compound & symmetry & theory & formation energy [eV atom⁻¹] \\
\hline
tetragonal TaTiNi₂ & P4/mmm, #123 & DFT (LDA) & -0.23 \\